Ba₃AgAl (space group #11)
functional: r2SCAN meta-GGA
net moment: 0.0 μB/atom